ScNb2Si2 [P4/mbm], (100) face, film thickness 6.9 Å
functional: DFT-HSE06
remark: doubtful: it includes the strain energy of another functional's geometry
surface energy: 2.74 J/m2

BaMnP2Se8 [P-3], (10-10) face, film thickness 10.5 Å
functional: r²SCAN+rVV10
remark: doubtful: it includes the strain energy of another functional's geometry
surface energy: 0.26 J/m2

MgTiIrPt [I-4m2], (100) face, film thickness 10.3 Å
functional: SevenNet-l3i5 (machine-learned potential)
surface energy: 1.35 J/m2

Pd4CuSn [C2/m], (100) surface, 9.0 Å film
functional: DFT-PBEsol
surface energy: 1.38 J/m2